hybrid DFT (HSE06) run on monoclinic ZrO2 [P21/c], Y on Zr's site next to interstitial H finished: binding energy (positive if they attract) (Y_Zr(0) + H_i(+1) → Y_Zr–H_i(+1)) = 0.21 eV, binding energy (positive if they attract) (Y_Zr(-1) + H_i(+1) → Y_Zr–H_i(0)) = 0.34 eV, binding energy (positive if they attract) (Y_Zr(-1) + H_i(-1) → Y_Zr–H_i(-2)) = -0.10 eV
r²SCAN with HSE06 band edges run on zinc-blende AlP [F-43m], P vacancy finished: unpaired electrons (charge +3) = 0.00, unpaired electrons (charge +2) = 1, unpaired electrons (charge +1) = 0.00, unpaired electrons (charge 0) = 1, unpaired electrons (charge -1) = 0.00
DFT (r2SCAN) run on orthorhombic FeVP [Pnma, orthorhombic] finished: volume = 11.3 Å³ per atom
r²SCAN with HSE06 band edges run on Bi2(SeO3)3 [P21/c], La on Bi's site, site 4e at 0.15 0.14 0.34, in the growth that favours it most (remark: further charges may be stable) finished: formation energy with Fermi level at valence band top (charge 0) = 0.11 eV
DFT (r2SCAN) run on Cu2Cd0.75Mn0.25SnS4 [I-42m, tetragonal], random solid solution finished: mean nearest neighbour distances (Cd–S) = 2.54 Å, mean nearest neighbour distances (Mn–S) = 2.43 Å
DFT (r2SCAN) run on tetragonal AlBaGeF [P4/nmm, tetragonal], (100) surface, top layer AlBaGeF, then AlBaGeF finished: outer atoms move out from slab middle (Ba) = -0.05 Å, outer atoms move out from slab middle (Al) = -0.32 Å, outer atoms move out from slab middle (Ge) = 0.03 Å, outer atoms move out from slab middle (F) = 0.14 Å
DD-RSH-CAM run on cubic magnesium phosphide, Si substituting for P, site 8a at 0 0 0 finished: transition level above valence band (+3/0) = 0.75 eV, transition level below conduction band (+3/0) = 1.83 eV, transition level above valence band (0/-1) = 1.09 eV, transition level below conduction band (0/-1) = 1.48 eV
hybrid DFT (HSE06) run on Cu2BeSiTe4 [I-42m], (101) surface, ending in half a plane of Be over Te, from the bulk band edges finished: electron affinity = 4.37 eV
DFT (r2SCAN) run on hexagonal Sn3Sc5Si [P63/mcm, hexagonal], (10-11) surface, top layer half a plane of Sc2Si, then Sn finished: tensile surface stress averaged over directions = 0.9 N/m
DFT (r2SCAN) run on Cu2MgSiSe3.583S0.417 [Pmn21, orthorhombic], random solid solution finished: mixing energy = 2.7 meV/atom, interaction parameter = 0.057 eV per shared site, density = 4.57 g/cm³, volume above Vegard's law = 0.0 %
DFT (r2SCAN) run on 4H-silicon carbide [P63mc, hexagonal], pair made of H at an interstitial site and Ge substituting for Si finished: transition level above valence band (+1/-1) = 1.37 eV
r²SCAN with HSE06 band edges run on Sr3Ga2P4 [C2/c], Mg on Ga's site, in the growth that favours it most finished: formation energy with Fermi level in mid gap = 0.12 eV
DFT (r2SCAN) run on beta-germanium nitride [P63/m, hexagonal] finished: nearest neighbours (Ge–N) = 1.83 Å
hybrid DFT (HSE06) run on orthorhombic scandium(III) selenide [Fddd, orthorhombic], H at an interstitial site finished: transition level above valence band (+1/-1) = 1.30 eV, transition level below conduction band (+1/-1) = 0.16 eV
r²SCAN with HSE06 band edges run on monoclinic HZO [P21, monoclinic], Na substituting for Zr finished: zero phonon line (electron capture at charge -2) = 4.31 eV, relaxation energy (electron capture at charge -2) = 1.23 eV, mean phonon energy (electron capture at charge -2) = 55 meV, lower bound on the Huang Rhys factor (electron capture at charge -2) = 22.4, classical barrier to nonradiative capture (electron capture at charge -2) = 1.93 eV, emission peak if radiative (electron capture at charge -2) = 3.08 eV
hybrid DFT (HSE06) run on orthorhombic AlAgP2S6 [Fdd2, orthorhombic], Br substituting for S, site 16b at 0.02 0.24 0.5 finished: transition level above valence band (+1/-1) = 1.74 eV, transition level below conduction band (+1/-1) = 1.42 eV